Simulation summary

BN* dissociation to B* and N* on γ-TiAl(110) with Al termination; rev-vdW-DF2; B-N distance in the transition state (breaking bond) 2.28 Å; magnitude of the transition state's imaginary frequency (rigid slab) 357 cm-1; net Bader charge on the adsorbate in the transition state -3.55 e; zero-point correction to the forward barrier -0.07 eV
BN(a) → B(a) + N(a) dissociation step on the Si-terminated (112) facet of tetragonal WSi₂; rev-vdW-DF2 (remark: the surface itself rearranges); B-N distance in the transition state (breaking bond) 2.10 Å; magnitude of the transition state's imaginary frequency (rigid slab) 331 cm-1; net Bader charge on the adsorbate in the transition state -2.69 e; zero-point correction to the forward barrier -0.05 eV